Simulation summary

* a-InGaZnO4 model prepared by cooling at 270 K/ps, metal with a share of the trapped electrons at an O vacancy holding one H (charge -1; with two electrons trapped on metals): HSE06 on r²SCAN geometries (remark: such values missed their lab check, which had only other elements; a learned potential made the glass; most sites may ionize in a larger cell; some sites aren't minima in HSE06; most sites include a lasting rearrangement of the glass; most sites are probably less stable than at charge +1) unsigned ¹¹⁵In QCC (C_Q), avg. of 25 In sites 332 MHz, lower end of the range of ¹¹⁵In C_Q magnitudes at 25 indium sites 106 MHz, highest absolute value of C_Q(¹¹⁵In) across 25 sites occupied by indium 585 MHz, ¹¹⁵In C_Q magnitude std. dev. (1σ, 25 In sites) 119 MHz, unsigned ¹¹⁵In QCC (C_Q), avg. of the 9 sites with In–O CN of 3 365 MHz, unsigned ¹¹⁵In QCC (C_Q), avg. of the 8 sites with In–O CN of 4 285 MHz
* H-passivated Si(100)-2×1 with each dimer atom bonded to one H, reaction Ru(tmm)(CO)3 → Ru(tmm)(CO)2* + CO (Ru(tmm)(CO)3 = tricarbonyl(trimethylenemethane)ruthenium), A = 1.18 nm² per cell: optB88-vdW//r²SCAN+rVV10 (remark: r2SCAN+rVV10 missed its lab check on barriers) Ea from the adsorbed state 1.59 eV, energy of the transition state with respect to the separated reactants 1.07 eV
* α-quartz SiO2 (P3221), N-H pair (N_O–H_i), charge 0, C1 symmetry, local vibrational mode: the 2nd highest of 3, a bend or wag of H across its bond to N: RPBE at r²SCAN's lattice (remark: may lie within the host's longitudinal optical band) ω_harm 1221 cm^-1
* diffusion of the Al self-interstitial along the Σ9 (221)[1-10] symmetric tilt grain boundary in CsCl-type NiAl: RPBE (remark: not checked against measurements; the defect's lowest form includes an antisite, and might come apart) segregation energy of the defect from the NiAl lattice interior (negative = trapped at the boundary) -4.56 eV
* the aqueous cleavage of the Si-C bond of Si(OH)3-CH=CH2 (a cluster model of a low-k film, as made or after a plasma) by HF, 3 further explicit waters, etchant at 1 mol/L, associative path: LC-ωPBE-D3(BJ)/SMD//B3LYP-D4 (remark: this method missed its lab check) G_rel of the reactant complex (RC) at 25 °C, with the infinitely separated reactants set to zero 19.3 kJ/mol, G(TS1) − G(separated reactants) for Si–F bond formation with H transfer at 25 °C 63.6 kJ/mol, Gibbs free energy of the intermediate (adduct) relative to the separated reactants at 25 °C 58.7 kJ/mol, ΔG_TS2 relative to the free reactants (Si-C breaking with H transfer, T = 25 °C) 140.7 kJ/mol, Gibbs free energy change from the separated reactants to the product complex at 25 °C -90.7 kJ/mol
* (001)Si/Si4O5N2 structure, Si atom (bonded to 4 O at 1.59 to 1.77 Å; 1.8 Å from the defect's centre; 4.2 Å into the amorphous Si4O5N2 from the interface) at an N vacancy (charge +1; 3.0 Å into the amorphous Si4O5N2 from the interface) in a stack: PBEsol ΔSCF on HSE06 geometries (remark: atoms' shifts narrowly missed their lab check; one small model of the interface; atoms move off their sites; the frozen core made Si's shifts 12% too large in test molecules; includes this model's interface dipole) Si 2p core-level shift relative to the mean binding energy inside defect-free Si 4.69 eV, Si 2p ΔBE (initial-state part, ref. mean BE inside the Si without the defect) 2.67 eV, final-state relaxation part of the Si 2p chemical shift vs. the average line inside defect-free silicon 2.02 eV
* (Si2Al)≡N• dangling bond near the Si3N4/polar Al0.25Ga0.75N interfaces, 1.2 Å into the amorphous Si3N4 from interface 1, the metal face, (0001), of Al0.25Ga0.75N against Si3N4, total charge 0, reaction: N-H + H′2 → N-H′ + HH′: r²SCAN+rVV10 (remark: one path at one site in one model; an end point may not be fully relaxed; more than one step, with one saddle converged; not checked against measurements) energy barrier from the initial state to the transition state 1.21 eV
* gaseous [In(NEt2)3]2: PBE0-D3(BJ) dipole moment 0.33 D, orbital energy of the HOMO -5.36 eV, calculated H-L gap 5.12 eV, zero-point energy (ZPE) 2192.3 kJ/mol, S°_298 1071 J/(mol K), wavenumber of the strongest IR-active mode in the harmonic approximation 3120 cm^-1
* oxygen vacancy in amorphous In–Ga–O (In:Ga = 1:1): HSE06 (relaxed in HSE06) (remark: a learned potential made the glass; not checked against measurements; the RPA puts such levels lower in energy; some of its traps are shallow in r2SCAN, and may ionise in a larger cell) standard deviation of the (+2/0) charge transition level over sites 0.43 eV, transition energy E(+2/0), standard deviation over sites, after any downhill jump in each charge state 0.40 eV, standard deviation across sites of the ε(+2/0) level, with the +2 and 0 states at the same site 0.36 eV
* monoclinic HfO2 (P21/c), interstitial F, charge -1: DFT (r2SCAN) (remark: such values missed their lab check) O 1s binding-energy shift from the defect-free crystal in the initial-state approximation (average of 2 atoms 3.1 Å from the defect center) -0.15 eV, initial-state shift in O 1s core-electron binding energy (ΔCEBE) from its perfect-crystal value, for a single atom 4.2 Å from the defect center -0.28 eV, initial-state shift in O 1s core-electron binding energy (ΔCEBE) from its perfect-crystal value, for a single atom 4.6 Å from the defect center -0.31 eV
* W (Im-3m), Nb solute–vacancy exchange jump into a neighboring W site, hop length 2.74 Å, hop vector (0.5, 0.5, 0.5) in units of the lattice vectors a, b, c: DFT (PBEsol) (remark: not checked against measurements) migration energy Em 1.47 eV
* bixbyite In2O3 (Ia-3), Mg substitutional on In, In site with C2 symmetry, charge state +1: hybrid DFT (HSE06) interatomic separation r(Mg-O) for the 2 O atoms closest to Mg 2.05 Å, longitudinal force constant ΦL(Mg–O) for the 2 O atoms nearest to Mg 3.0 eV/Å², d(Mg–O) for the 3rd–4th nearest O atoms 2.09 Å, Mg–O stretching force constant for the 3rd to 4th nearest O atoms 2.7 eV/Å², d(Mg–O) for the 5th–6th nearest O atoms 2.13 Å, bond-stretching force constant k between Mg and its 5th through 6th closest O atoms 1.0 eV/Å²
* anatase TiO2 supercell of 16 formula units with 1 Be substituting for Ti and 2 F for O, lowest-energy configuration found, zero stress, space group P1, axes of the ideal anatase cell with a ≤ b: PBEsol on r²SCAN+rVV10 geometries (remark: this method missed its lab check) ε∞,aa 6.39, ε^∞_bb 6.48, electronic (ion-clamped) permittivity along c 5.78
* oxygen vacancy with 2 incorporated hydrogen atoms near the interface of amorphous HfO2 on amorphous InGaZn4O7, z = 6.7 Å into amorphous InGaZn4O7, with z = 0 at interface 1: DFT (r2SCAN) (remark: one site in one model; a lower structure may be missing; not checked against measurements) EB (positive = exothermic binding) from 2 atomic H, same charge +2 on both sides of the reaction 4.51 eV
* AlN(10-10), initially unterminated, after 2.2 N/nm² were exchanged for 3 Cl each, surface area of 0.93 nm² per cell: r²SCAN+rVV10 energy of the highest occupied electronic state in the slab's upper half, with the vacuum level at zero -7.23 eV, lowest unoccupied eigenvalue of the upper half of the slab, aligned to the vacuum level -3.13 eV
* Y–Os pair (neutral atoms, isolated), lowest-lying state found, rV(r)/(Z_1Z_2) in atomic units: scalar-relativistic r²SCAN (remark: not checked against measurements; lacks spin-orbit coupling, which matters here) screening function χ at an internuclear separation of 1.1 Å 0.00349, screening function χ at an internuclear separation of 1.2 Å 0.00229, screening function χ at an internuclear separation of 1.3 Å 0.00146, screening function χ at an internuclear separation of 1.4 Å 0.000886, screening function χ at an internuclear separation of 1.5 Å 0.000490, screening function χ at an internuclear separation of 1.6 Å 0.000223